Simulation summary

compound & space group & system & method & remark & result \\
\hline
HexSH adsorbed on Ru(0001), with a quarter layer of O in hcp hollows (2×2) & - & coverage 0.99 per nm², intact & rev-vdW-DF2 & - & d$_{min}$(S_ads-Ru_surf) 2.41 Å \\
atomic Ni adsorbed on Al/Ni-terminated NiAl(110) precovered with 12.8 Al per nm² & - & 0.94 nm² cell & optB88-vdW//rev-vdW-DF2 & the same calculation in rev-vdW-DF2 missed its lab check on clean surfaces & formation energy, Ni(s) reference -1.05 eV; ΔΔE_ads vs. clean surface (positive = weaker binding) -1.96 eV \\
platinum (Pt) & Fm$\bar{3}$m, No. 225 & in shear on (111) along [11-2], other stresses relaxed & DFT-r2SCAN & a lower, probably false magnetic state was set aside; run without spin, though a magnetic state lies lower at the highest stress & length of the most stretched Pt–Pt bond at 0% shear strain 2.786 Å; length of the most stretched Pt–Pt bond at 1.4% shear strain 2.805 Å; length of the most stretched Pt–Pt bond at 2.4% shear strain 2.822 Å; length of the most stretched Pt–Pt bond at 3% shear strain 2.831 Å; length of the most stretched Pt–Pt bond at 3.5% shear strain 2.840 Å; length of the most stretched Pt–Pt bond at 4.4% shear strain 2.855 Å \\
aqueous cleavage of the Si-N bond of Si(OH)2-NH in the ring Si(OH)2NH(SiH2NH)2 (a cluster model of silicon nitride) by HF with H3O⁺ & - & 3 further explicit waters, etchant at 1 mol/L, its parts already together, associative path & ωB97M-V/SMD//B3LYP-D4 & this method missed its lab check; no saddle was found, so a constrained structure stands in for it & electronic energy of TS3 (Si-N bond cleavage) relative to the separated reactants -90.9 kJ/mol \\
silicon dioxide (SiO$_{2}$) & P3$_{1}$21, No. 152 & α-quartz structure, in tension along [2-1-13], other stresses relaxed & RPBE & the indices depend on the axes' setting, which may be turned 180° about c from the usual one & tensile stress (true) at 1% extension 1.00 GPa; tensile stress (true) at 1.75% extension 1.63 GPa; tensile stress (true) at 2.1% extension 1.96 GPa; tensile stress (true) at 2.5% extension 2.34 GPa; tensile stress (true) at 2.8% extension 2.83 GPa; tensile stress (true) at 3.1% extension 3.30 GPa \\
4H-carborundum & P6$_{3}$mc, No. 186 & B$_\text{i}$ center, net spin 0 μB at charge +3 and 1 μB at charge +2, in a metastable form at charge +2 & DD-r²SCAN & one vibration describes it poorly; from an extrapolated curve; such barriers missed their lab check, and real ones can be far lower & classical barrier for electron capture at charge state +3 (configuration-coordinate diagram) 0.09 eV; Marcus barrier for conduction-band electron capture by the +3 charge state 0.11 eV; Marcus activation energy for hole capture by the defect in charge state +2 0.01 eV \\
the reaction SiI3OCH(CH3)2* → CH3CH(CH3)O* + SiI3* on Si-terminated C54-TiSi2(111) & - & - & optB88-vdW//rev-vdW-DF2 & the same calculation in rev-vdW-DF2 missed its lab check; only an estimate, as no saddle converged & energy barrier for the surface reaction from the adsorbed initial state 0.58 eV; apparent activation barrier, referenced to the gas-phase reactant -0.39 eV \\
Al(111) (clean surface) & - & F atom (bonded to Al of the surface) of reacted WF6 (split into F5W (on Al) and F (on Al)), coverage 0.91 per nm² & r²SCAN+rVV10 & other products may be lower & adsorbate–surface F–Al bond length 1.68 Å; vertical position with respect to the top non-H surface atom prior to adsorption 2.0 Å \\
bare Pd(110) following chlorine adsorption, 2.3 × 10¹⁴ cm⁻² Cl added & - & 0.86 nm² cell & rev-vdW-DF2//r²SCAN+rVV10 & its electronic state is in doubt; r2SCAN+rVV10 missed its lab check on level shifts; r2SCAN+rVV10's magnetism here may be an artefact & electronic work function 5.63 eV; change in surface work function compared with the surface before modification 0.59 eV \\
the gas-phase reaction PdMe2(cod) → PdMe(cod) + Me & - & cod: 1,5-cyclooctadiene & ωB97M-V//PBE0-D3(BJ) & not checked against measurements & BDE_298 235.1 kJ/mol; reaction Gibbs free energy at 298 K and 1 bar 182 kJ/mol; reaction Gibbs free energy at 500 K and 1 bar 145 kJ/mol; reaction Gibbs free energy at 700 K and 1 bar 110 kJ/mol \\
Si(100)-(2×1) with H-Si-Si-H surface dimers (one H per dimer atom) & - & reaction Si-H* + SiH2I2 → Si-SiH2I* + HI, 1.18 nm² cell, gas at 10 Pa & transition-state theory on rev-vdW-DF2//r²SCAN+rVV10 & this method missed its lab check on sticking probabilities; an upper limit; other bonds change too; the saddle may be that of another motion; with estimated vibrations & lg(k/s⁻¹) for the reaction starting from the adsorbed state, 250 °C -1.0 \\
gas-phase reaction CH2CHCCH → CHCHCCH + H & - & - & a collision-limit estimate on r²SCAN-D4//PBE0-D3(BJ) with Lindemann falloff & not checked against measurements & upper-limit log10 k (k in s⁻¹) at 300 °C with 100 Pa of N$_{2}$ as bath gas -24.2 \\